## TaW$_2$Nb (space group C2/m)
DFT-r2SCAN results
volumetric mass density: 15.88 g/cm³
average nearest-neighbour interatomic distance: 2.788 Å
unit-cell edge length a: 5.588 Å
b: 9.094 Å
cell parameter along the c axis: 2.802 Å
angle β between the conventional lattice vectors a and c: 109.6 degrees

## Hg$_5$MgSe$_2$Te$_4$ (space group P3m1)
DFT-r2SCAN results
volumetric mass density: 7.068 g/cm³
average nearest-neighbour interatomic distance: 2.750 Å
unit-cell edge length a: 4.551 Å
cell parameter along the c axis: 22.21 Å
average distance from the Mg site to its 4 nearest neighbors: 2.786 Å

## TaRhNi$_4$ (space group F$\bar{4}$3m), under biaxial strain of +1.5% in the (001) plane
DFT-r2SCAN results
volumetric mass density: 11.85 g/cm³
average nearest-neighbour interatomic distance: 2.451 Å
shortest Rh nearest-neighbour distance: 2.710 Å
longest Rh bond length in the first coordination shell: 2.869 Å
out-of-plane strain normal to (001): -1.243 %

## AlTlBiAsTe4 (space group P2/m)
DFT-PBEsol results
volumetric mass density: 7.268 g/cm³
average nearest-neighbour interatomic distance: 3.068 Å
unit-cell edge length a: 7.544 Å
b: 4.356 Å
cell parameter along the c axis: 7.559 Å
angle β between the conventional lattice vectors a and c: 109.4 degrees